First-principles data

4H-SiC (space group P63mc), V on C's site, 4H polytype, quasi-cubic (k) C site, neutral, 3 unpaired electrons, V relaxed off the site, like an interstitial beside a vacancy, 1e20 defects/cm³
functional: HSE06 (partly with r2SCAN force constants) + T-matrix and Boltzmann transport
remark: the same calculation in r2SCAN missed its lab check; leaves out scattering by the defect's spin or reorientation; from a small supercell, whose images affect the defect strongly
mean phonon-defect scattering rate τ⁻¹ at 2 THz from the mass perturbation V<sub>M</sub> alone: 0.15 ns⁻¹
mean phonon-defect scattering rate τ⁻¹ at 3 THz from the mass perturbation V<sub>M</sub> alone: 0.87 ns⁻¹
mean phonon-defect scattering rate τ⁻¹ at 4 THz from the mass perturbation V<sub>M</sub> alone: 3.5 ns⁻¹
mean phonon-defect scattering rate τ⁻¹ at 6 THz from the mass perturbation V<sub>M</sub> alone: 41 ns⁻¹
mean phonon-defect scattering rate τ⁻¹ at 8 THz from the mass perturbation V<sub>M</sub> alone: 110 ns⁻¹
mean phonon-defect scattering rate τ⁻¹ at 12 THz from the mass perturbation V<sub>M</sub> alone: 44 ns⁻¹